According to r2SCAN+rVV10 on rescaled r2SCAN geometries, Br at a vacancy trap on the Ti sublattice of TiAlN2 [#141] (remark: not checked against measurements; the small cell strains the interstitial, raising its energy; the lone vacancy reconstructs, with one Al atom moved from its own site to a site of Ti) has a log10 of the vacancies per host atom needed to trap half of the Br (100 °C) of -31.6, a log10 of the vacancies per host atom needed to trap half of the Br (400 °C) of -17.4 and a log10 of the vacancies per host atom needed to trap half of the Br (800 °C) of -10.8.
At the PBEsol on rescaled r2SCAN geometries level, Br trapped at a vacancy of Ni in Ni3Al [Pm-3m] (remark: not checked against measurements; run without spin, though r2SCAN would give the crystal moments; the small cell strains the interstitial, raising its energy) shows a log10 of the vacancies per host atom needed to trap half of the Br (100 °C) of -62.1, a log10 of the vacancies per host atom needed to trap half of the Br (400 °C) of -34.8 and a log10 of the vacancies per host atom needed to trap half of the Br (800 °C) of -22.1.
At the RPBE on rescaled r2SCAN geometries level, Br at a vacancy trap on the N sublattice of Ta2N [#162] (energetically most favorable N site) (remark: not checked against measurements; the lowest interstitial has a host atom off its site, which may take a high barrier to reach; in the undisturbed crystal it would dissolve less, bind to vacancies more strongly and perhaps move faster; the small cell strains the interstitial, raising its energy) shows a log10 of the vacancies per host atom needed to trap half of the Br (100 °C) of -29.4, a log10 of the vacancies per host atom needed to trap half of the Br (400 °C) of -16.2 and a log10 of the vacancies per host atom needed to trap half of the Br (800 °C) of -10.0.
According to PBEsol on rescaled r2SCAN geometries, the bound vacancy–bromine pair in Pt [#225] (remark: not checked against measurements; run without spin, though r2SCAN would give the crystal moments; the small cell strains the interstitial, raising its energy) has a log10 of the vacancies per host atom needed to trap half of the Br (100 °C) of -71.6, a log10 of the vacancies per host atom needed to trap half of the Br (400 °C) of -40.5 and a log10 of the vacancies per host atom needed to trap half of the Br (800 °C) of -26.1.